formula	case	theory	remark	stable charge state with the Fermi level at the VBM of monoclinic HfO₂ [e]	lowest-formation-energy charge state for EF at the conduction band edge of m-HfO₂ [e]
Hf on Si's site near the interface of monoclinic HfO2(001) on amorphous SiO2	0.9 Å into the amorphous SiO2 from interface 2, at a site bonded to 4 O	HISS	one site in one model; shallow levels aren't counted	0.00	-1